Within r2SCAN+rVV10, P(OMe)3 adsorbed on α-cristobalite SiO2(101) with 4.9 single silanols per nm² (intact molecule, surface coverage 0.61 nm^-2) is found to have a length of the shortest O-H···O H-bond, measured from the surface H atom to the acceptor of 1.78 Å, a largest adsorption-induced change in P-O bond length of 0.030 Å and a largest adsorption-induced change in C-O bond length of 0.023 Å. The carbon–arsenic complex (C<sub>i</sub>–As<sub>C</sub>) in cubic diamond (carbon) (charge 0, Cs symmetry, local vibrational mode: the 2nd highest of 4 found about its light atoms, mostly of atoms other than the defect's C) was studied in r2SCAN (remark: the defect's name may not fit its relaxed structure; the defect has a further local mode, which wasn't calculated), where its ν<sub>harm</sub> equals 1634 cm-1, its harmonic vibrational wavenumber after ¹²C → ¹³C isotopic substitution of the defect's C equals 1629 cm-1 and its harmonic wavenumber for ¹²C → ¹³C substitution at a site 1.33 Å from the C atom of the defect equals 1601 cm-1. Within HSE06 ΔSCF on r2SCAN geometries, interstitial hydrogen (H<sub>i</sub>) in IGZO in P2/m (Ga and Zn ordered in rows, charge +1, atom: Zn with 5 O at 1.93 to 2.26 Å, 2.2 Å from the defect) (remark: such values missed their lab check, which had only other elements) is found to have a binding-energy shift of the Zn 2p photoemission peak from its position in the defect-free material of 0.68 eV. Within RPBE ΔSCF on r2SCAN+rVV10 geometries, an F atom (bonded to 3 Mo of the surface; one of 2 alike) of reacted MoF6 (split into F4Mo (on Mo) and 2 × F (on Mo)) on clean Mo(110) (surface concentration Γ = 0.89 nm⁻²) (remark: not checked against measurements; other products may be lower) is found to have a F 1s core-electron binding energy shift (ΔCEBE) relative to F bound to Mo in an isolated MoF<sub>6</sub> molecule once the adsorbate-free substrate's work function is added of -3.83 eV. A C atom (in C9H17HfN2; bonded to 3 H and N; one of 4 alike) of the adsorbed product of the step O-H* + HfCp(NMe2)3 → O-Hf(C5H5)(NMe2)2* + HNMe2 on hydroxylated monoclinic HfO2(-111), with 2.3 terminal OH and 2.3 bridging OH per nm² (coverage 0.76 per nm²) was studied in r2SCAN on r2SCAN+rVV10 geometries (remark: the product may have lower forms), where its C Bader charge (ground state) equals 0.31 e, its final-state Bader charge of C, including the core-hole charge equals -0.80 e, its extra electrons in the adsorbate's Bader volumes with the core hole relative to the ground state (overestimate of charge transfer) equals 0.15 and its spread of initial-state C 1s binding-energy shifts over like sites (maximum minus minimum) equals 0.17 eV. Within rev-vdW-DF2, Sb in place of one Ru atom 3.9 Å below the stepped Ru(10-15) surface is found to have a Δz of Sb from the topmost clean-surface atoms (positive outward) of -3.83 Å, a Sb displacement from the ideal lattice site of 0.06 Å, a Sb–Ru nearest-neighbour distance of 2.71 Å, a Bader charge on Sb of 0.47 e and a maximum host-atom displacement Δr<sub>max</sub> of 0.15 Å. An ordered monolayer of the silanetriol C4H12O3Si (O-H* + R-Si(OH)3 → O-Si(OH)2R* + H2O, R = butyl) on hydroxyl-covered (0001) plane of α-phase Al<sub>2</sub>O<sub>3</sub> with 15.3 × 10¹⁴ bridging OH groups per cm² (coverage 3.41 molecules nm⁻², 2 per surface cell) was studied in optB88-vdW on rev-vdW-DF2 geometries (remark: not checked against measurements; the silanes aren't cross-linked), where its reaction energy per molecule relative to the uncoated surface and gas-phase molecules (negative = favorable) equals -0.94 eV. Within r2SCAN, Fe replacing Si at the 90° Lomer dislocation in silicon in Fd-3m (Burgers vector 1/2⟨110⟩, line along ⟨110⟩, glide plane (001), core structure: 5/7 ring, one defect per 15.4 Å of line) (remark: not checked against measurements; the crystal between the cell's cores is strongly sheared) is found to have a Fermi level above the bulk VBM at which the defect at the core changes between charge states 0 and -1 of 0.40 eV, an ε(+1/0) − E<sub>VBM</sub> in the bulk of 0.07 eV and an ε(0/-1) − E<sub>VBM</sub> in the bulk of 0.34 eV. The reaction hexyne → C6H9* + H* (by C-H scission; hexyne = 3-hexyne) on amorphous MoO<sub>3</sub> with 4.1 OH/nm² (model of the native oxide on Mo) (surface cell area 1.46 nm²) was studied in rev-vdW-DF2//r2SCAN+rVV10 (remark: not checked against measurements; one patch of a glass that a learned potential made), where its reaction energy before product desorption, relative to the separated reactants equals -0.55 eV. The etch step (*N)2(*NH)Si(OH) + HF(g) + H2O(g) → (*N)2(*NH)SiF + H2O(g) + H2O(g) (HF replacing OH, with H2O as the proton's relay) on β-Si<sub>3</sub>N<sub>4</sub>(0001) slab capped with 6.0 NH<sub>2</sub>/nm² and 6.0 NH/nm² (cell area 1.50 nm²) was studied in HSE06-D3(BJ)//r2SCAN+rVV10 with a ωB97M-V cluster correction (remark: not checked against measurements), where its total adsorption energy of the two co-adsorbed reactants (negative for exothermic adsorption) equals -1.21 eV, its E<sub>rxn</sub> (non-interacting products minus non-interacting reactants) equals -0.23 eV, its energy change on forming the adsorbed products from the separated reactants equals -1.19 eV and its energy required to desorb both gaseous products equals 0.96 eV. A Zn atom (bonded to 2 O at 1.92 to 2.04 Å and 1 In at 2.60 Å; 1.5 Å from the defect's centre; 2.5 Å into the amorphous In3GaZn2O8 from the interface) at an O vacancy (charge 0; 2.8 Å into the amorphous In3GaZn2O8 from the interface) in a stack of a-Al<sub>2</sub>O<sub>3</sub>-coated a-In<sub>3</sub>GaZn<sub>2</sub>O<sub>8</sub> was studied in r2SCAN ΔSCF on HSE06 geometries (remark: atoms' shifts narrowly missed their lab check; one small model of the interface; includes a wider rearrangement of the stack), where its zinc 2p binding energy minus its average over the interior of the amorphous In<sub>3</sub>GaZn<sub>2</sub>O<sub>8</sub> lacking the defect equals 0.03 eV. Within RPBE//rev-vdW-DF2, CHCHCHCHCHCC adsorbed on Cu(111) (remark: the same calculation in rev-vdW-DF2 missed its lab check) is found to have a formation energy w.r.t. CH<sub>4</sub>(g) + H<sub>2</sub>(g) of 12.19 eV.